Calculated properties

With PBEsol, we obtain for a S dopant on a Ga site (S_Ga) in Ga2Te5 [I4/m] (1/8 substitution) a substitution energy of 2.18 eV.
With PBEsol, we obtain for Ca2Au3Ga4Al [P-4m2] a D(E) averaged from about 0.4 eV below to about 0.4 eV above EF of 0.405 states/eV per atom.
With PBEsol, we obtain for Ta6NbCo6 [R-3m] a formation energy per atom of -0.27 eV per atom.
Calculations on SnGeSe4 [P1] with WC (remark: doubtful: it includes the strain energy of another functional's geometry) yield a ΔH_mix relative to GeSe2 (Fdd2) and SnSe2 (Fdd2) of 3.917 meV per atom.
Calculations on a slab cut parallel to the (100) plane of CsHSe (approximately 10 Å thick, indexed in the ordered unit cell, with Rb on the outermost Cs sites) with HISS+SOC yield a calculated band gap Eg of 3.81 eV.
With r2SCAN, we obtain for a N dopant on a C site (N_C) (site 5 of 7) in Ti3TaNb3C7 [R3m] (4.76% N substitution) a lattice constant a of 3.123 Å, a lattice parameter c of 53.47 Å, an average of the 6 shortest interatomic distances from the doping site of 2.231 Å and a lattice volume change on a per-atom basis of -0.219 %.
With SCAN+rVV10, we obtain for Ag5BiTe6 [C2/m] a calculated band gap Eg of 0.00 eV.
With MACE-MPA-0 (machine-learned potential), we obtain for a Fe dopant on a Cu site (Fe_Cu) (next to 3 In and 6 Y) in YCuIn [P31m] (1/9 substitution) a substitution energy of 1.04 eV.
With LDA, we obtain for GaAlSeS [P3m1] a calculated lowest direct band-gap energy E_dir of 1.595 eV.
With N12, we obtain for the (10-10) surface plane of PdRhSe3 [R-3] (7.3 Å thick layer) a D(E) averaged from about 0.2 eV below to about 0.2 eV above EF of 0.594 states/eV per atom.
Calculations on the (010) surface of Ti3Pt2NiGe3 [Imm2] (12.3 Å film) with HSE06 yield an ionization potential of 4.40 eV.
Calculations on Pb3SnTe4 [R-3m] with SCAN yield a calculated width of the largest electronic gap close to EF of 0.700 eV and a calculated HOMO-LUMO gap of 0.700 eV.
With PBEsol+U, we obtain for TmPd2Sn [Fm-3m] a net magnetic moment μ of 0.37 μB/atom.
Calculations on a neutral Si-on-C antisite defect (Si_C) (next to 4 Si) in TiSi4C5 [I-4] (relative to the pure elements, supercell of 40 atoms) with AM05 (remark: doubtful: it includes the strain energy of another functional's geometry) yield a defect formation energy of 2.64 eV.
Calculations on the (110) surface plane of LaScAgGa [F-43m] (12.6 Å thick layer) with r2SCAN yield a D(E) averaged from about 0.2 eV below to about 0.2 eV above EF of 0.777 states/eV per atom.
Calculations on Ba2Zn3In4Sn [P-4m2] with rev-vdW-DF2 (remark: doubtful: it includes the strain energy of another functional's geometry) yield a formation energy per atom of -0.35 eV per atom.